Computed values

Compound & Symmetry & Functional & Remark & Result \\
\hline
ordered Ba0.3Ca0.7 & C2/m, no. 12 & r2SCAN & - & formation energy from the elements 0.03 eV/atom \\
C15H19AgBrN3O & P-1 & r2SCAN+rVV10 & - & CBM effective mass 6.60 m_e \\
B1 F6 In1 V1 & P1, no. 1 & r2SCAN+U+rVV10 & - & elastic constant C45 0.7 GPa; elastic constant C46 0.0 GPa; elastic constant C56 5.2 GPa \\
At2 Ba2 Hg1 O2 & C2/m, no. 12 & HSE06 & - & computed energy gap 3.48 eV \\
Ca4RhPd intermetallic & C2/c, no. 15 & r2SCAN & metallic, and in good metals electrons carry most of the heat & Pugh's ratio B/G 2.34; longitudinal acoustic velocity 3.91 km s⁻¹; shear wave velocity 2.04 km s⁻¹; Debye sound velocity v_D 2.28 km s⁻¹; Debye temperature θ_D 225 K; κ_min 0.49 W m⁻¹ K⁻¹ \\
lanthanum rhodium phosphide (LaRhP2) & R-3m, no. 166 & r2SCAN & - & elastic shear modulus 67.6 GPa; E 172 GPa; Poisson's coefficient ν 0.27; ρ 6.74 g/cm^3; bulk modulus B 126 GPa; A^U 1.5 \\
Cs3ZnI5 & Pnma & r2SCAN+rVV10 shifted to the HSE06 gap & - & static refractive index n(0) 1.85; ion-clamped dielectric constant 3.41; real refractive index (589 nm) 1.90; long-wavelength Δn 0.020; birefringence at 589 nm 0.021; Abbe number V_d 25 \\
Zr2Pd2Zn intermetallic & P4/mbm, no. 127 & r2SCAN & - & number of 4d electrons per zirconium atom in filled states 3.1; band center ε_4d − E_F of occupied Zr states -2.31 eV; number of 4d electrons per palladium atom in filled states 9.2; band center ε_4d − E_F of occupied Pd states -4.07 eV; number of 3d electrons per zinc atom in filled states 10; band center ε_3d − E_F of occupied Zn states -7.03 eV \\
Ni7Pt2Cu intermetallic & P-1, no. 2 & r2SCAN & metallic, and in good metals electrons carry most of the heat & Pugh's ratio B/G 2.27; longitudinal acoustic velocity 5.12 km s⁻¹; shear wave velocity 2.70 km s⁻¹; Debye sound velocity v_D 3.01 km s⁻¹; Debye temperature θ_D 394 K; κ_min 1.1 W m⁻¹ K⁻¹ \\
Mg3Rh3Ga intermetallic & Cmmm, no. 65 & r2SCAN & - & g(E_F) 0.28 per eV per atom \\
CmV(PO4)2 & C2, no. 5 & r2SCAN+U & - & E above hull 26 meV per atom; ρ 5.54 g/cm^3; total magnetic moment 0.00 μB per formula unit; heat of formation with spin-orbit effects included -2.880 eV/atom \\
barium copper oxide (BaCu4O4) & P4/nbm, no. 125 & r2SCAN+U & - & average volume per atom 14.7 A^3/atom \\
Ba1 O1 Se1 Zn1 & Cmcm, no. 63 & r2SCAN & - & elastic shear modulus 35.3 GPa; E 88.2 GPa; Poisson's coefficient ν 0.25; ρ 5.91 g/cm^3; bulk modulus B 58.3 GPa; A^U 0.66 \\
hafnium gallium phosphide (Hf6GaP2) & P-62m, no. 189 & r2SCAN & - & elastic shear modulus 85.6 GPa; E 215 GPa; Poisson's coefficient ν 0.26; ρ 12 g/cm^3; bulk modulus B 147 GPa; A^U 0.10 \\
ordered Ba0.25Sr0.75Al2 & P3m1, no. 156 & r2SCAN & - & average Bader volume of Ba 26.4 Å³; average Bader volume of Sr 19.8 Å³; average Bader volume of Al 25.7 Å³ \\
lithium strontium rhodium oxide (LiSr2RhO6) & Fm-3m, no. 225 & r2SCAN & - & shortest Rh–O distance 1.91 angstrom; shortest Li–O distance 2.01 angstrom; shortest Sr–O distance 2.77 angstrom \\